clean (111) surface of copper, Ge atom (bonded to 3 Cu of the surface) of reacted GeCl2 (split into Ge (on Cu) and 2 × Cl (on Cu)), surface concentration Γ = 1.14 nm⁻² by r2SCAN ΔSCF on r2SCAN+rVV10 geometries (remark: not checked against measurements; a 3p hole stands in for the 3d one; other products may be lower) -> Ge 3d5/2 binding energy shift relative to Ge bonded to 2 Cl in gas-phase GeCl2, with the work function of the adsorbate-free surface added -5.37 eV, initial-state component of the Ge 3d5/2 XPS chemical shift with respect to Ge coordinated by 2 Cl in gaseous GeCl2, after addition of the adsorbate-free substrate's work function -1.22 eV, screening contribution ΔE_scr to the Ge 3d5/2 XPS shift from Ge with 2 Cl nearest neighbours in GeCl2 vapour, after adding the surface's pre-adsorption work function -4.15 eV
Br overlayer of adatoms on Si-terminated Mo5Si3(110), cell cross-section 1.01 nm^2 by r2SCAN+rVV10//rev-vdW-DF2 (remark: not checked against measurements) -> average formation energy per adsorbed species at 8.0 per square nanometre, relative to Br2 in the gas phase -1.78 eV, average formation energy per adsorbed species at 9.0 per square nanometre, relative to Br2 in the gas phase -1.63 eV
PtAg3 [Pm-3m] by LAK (remark: not checked against measurements) -> spin-summed Fermi surface area 28.7 Å⁻², mean Fermi velocity vF 11.5 ×10⁵ m/s, electronic density of states at the Fermi energy, N(EF) 0.286 states/(eV atom)
WOCl4* + Zn* → WOCl3* + ZnCl* on W(110) by RPBE//rev-vdW-DF2 (remark: only an estimate, as no saddle converged; the top lies below the separated reactants or products) -> activation energy relative to the separately adsorbed reactants -0.03 eV
H/Si(110) at a coverage of one H on every top-layer Si atom, etch step (*Si)(*SiH)2SiF + F2(g) → (*SiH)2SiF2 + *SiF (F2 breaking the Si-Si back bond), supercell cross-section 1.25 nm² by r2SCAN+rVV10 -> outward surface dipole change per cell from before to after the step, with any gas-phase product removed -0.21 e Å
reaction Al(CH3CH(CH2)CH3)(N(CH3)2)* → Al(CH3CH(CH2)CH3)* + N(CH3)2* on Al/Sc-terminated Al3Sc(111) by harmonic transition-state theory on RPBE//rev-vdW-DF2 -> log10 of the forward rate constant in s⁻¹ at 200 °C 6.7, log10 of the forward rate constant in s⁻¹ at 300 °C 7.8, log10 of the forward rate constant in s⁻¹ at 400 °C 8.7, common logarithm of the rate constant of the back reaction in s⁻¹ per site, at 300 °C and unit coverages 10.2
(Y_Zr, V_O) defect pair at the 180° domain wall parallel to (010) in the polar orthorhombic Pca2₁ phase of ZrO2, tetragonal distortion in antiphase across a Pbca-like boundary, polar layers not offset, net charge +1, pair at nonpolar parent coordinates (0, 0, 0) and (0.25, -0.25, -0.25), O site of coordination number 3, 54 Å² of boundary per pair, boundary motion with O traversing the cation plane by LDA on r2SCAN+rVV10 geometries (remark: not checked against measurements; the defect partly reverses its neighbours; the defect changes its form as the wall passes; a layer can be half reversed, so the wall's places are only nominal; a lower path may be missing; uncorrected for its images' field, which can attract the wall) -> easier-direction activation barrier for a domain-wall step across the defect 0.910 eV, ΔE‡ of the domain-wall step through the defect, harder direction 1.216 eV, overall energy barrier for the domain wall to pass the defect, easier direction 1.300 eV, maximum cumulative energy rise as the domain wall passes the defect, harder direction 1.490 eV
gaseous SnF3Br, name: bromotrifluorotin by CCSD(T)//ωB97X-D3(BJ) (remark: not checked against measurements) -> IP_vert 12.31 eV, AIE 11.66 eV, vertical electron affinity 1.37 eV, EA (adiabatic) 2.46 eV, vertical electron detachment energy of the anion 3.80 eV